First-principles data

At the PET-OMAD-S (machine-learned potential) level, a Cd_{Ga} center in In2AlGaAsSb3 (Amm2) (1 of 4 replaced) shows a substitutional energy of 0.3 eV.
According to DFT (PBEsol), Bi substituting for Pb (next to 3 S and 3 Se) in Pb3S2Se (C2/m) (8.33% Bi) has a cell parameter a of 18.48 Å, a b of 4.209 Å, a lattice constant c of 8.436 Å, an average distance from the dopant site to its 6 nearest neighbors of 2.904 Å and a relative change in mean atomic volume of -0.170 %.
According to r2SCAN meta-GGA, CdTe has a G_Hill of 14.08 GPa, a VRH-averaged elastic modulus E of 37.84 GPa, a C11 of 51.58 GPa, a C12 of 34.71 GPa, a C44 of 19.84 GPa and a Poisson's ratio (Hill) of 0.344. Experiment gives CdTe (F-43m) a shear modulus of 14.2 GPa, a Young's modulus of 36.52 GPa (cubic), a C11 of 55.7 GPa (zincblende), a C12 of 37.4 GPa (293 K), a C44 of 20.4 GPa (cubic) and a Poisson's ratio of 0.41 (zincblende).
According to PET-OMat-S+D3(BJ) (machine-learned potential), a V_{Se}[0] center in Na2SeO4 (Fddd) (pure-element reservoirs, 28-atom supercell) has an energy of formation of 11.0 eV.